DFT results

## an O vacancy near the interface of amorphous ZrO2 on amorphous SiO2, 3.0 Å into the amorphous ZrO2 from interface 2, at a site bonded to 4 Zr
HSE results
remark: one site in one model; this method missed its lab check
isotropic Zr-91 hyperfine coupling of the atom with the most spin (charge state +1): -137.0 MHz